a-Si3N4 with 4.3 NH2/nm² and 4.3 NH/nm², reaction N-H* + HfCpCl3 → N-Hf(C5H5)Cl2* + HCl (HfCpCl3 = trichloro(cyclopentadienyl)hafnium), lateral cell area 1.16 nm², under 10 Pa of gas | transition-state theory on HSE06-D3(BJ)//r²SCAN+rVV10 (remark: r2SCAN+rVV10 missed its lab check on sticking probabilities; its edge-sharing tetrahedra may be unusually reactive; one patch of a glass that a learned potential made; the adsorbed by-product has given its proton to another atom; the slab has a lower form) | log₁₀ of the net reaction rate per surface site (s⁻¹) at 150 °C, side reactions ignored 3.1 | log₁₀ of the net reaction rate per surface site (s⁻¹) at 250 °C, side reactions ignored 4.0 | log₁₀ of the net reaction rate per surface site (s⁻¹) at 350 °C, side reactions ignored 3.3 | log₁₀ of the net reaction rate per surface site (s⁻¹) at 450 °C, side reactions ignored 2.4
bare C54-TiSi2(001), reaction [C4H9O3P]* + Ru(tmm)(CO)3 → [C4H9O3P]Ru(tmm)(CO)2* + CO (Ru(tmm)(CO)3 = tricarbonyl(trimethylenemethane)ruthenium) at a full inhibitor layer of butylphosphonic acid (bound by BuPO3H2 → PC4H10O3* + H*; 3.8 per nm²), 1.57 nm² cell, gas at 10 Pa | transition-state theory on r²SCAN+rVV10 (remark: not checked against measurements; the slab has a lower form; with estimated vibrations) | log₁₀ of the net reaction rate per surface site (s⁻¹) at 150 °C, side reactions ignored -20.9 | log₁₀ of the net reaction rate per surface site (s⁻¹) at 250 °C, side reactions ignored -17.3 | log₁₀ of the net reaction rate per surface site (s⁻¹) at 350 °C, side reactions ignored -14.9
reaction Ru(dmbd)(CO)3(g) + 5/4 CH3OH(g) → Ru(s) + 5/4 dmbd(g) + 3/2 CO2(g) + 5/4 HCHO(g), dmbd: 2,3-dimethylbutadiene | ωB97M(2) with measured sublimation enthalpies (remark: the same calculation in ωB97M-V missed its lab check) | heat of reaction at 298 K (ΔH) 0.96 eV
bond scission in a free S(OH)2 molecule to form S(OH) and OH | PBE0-D3(BJ)//ωB97X-D3(BJ) (remark: not checked against measurements) | bond dissociation energy at 0 K 3.07 eV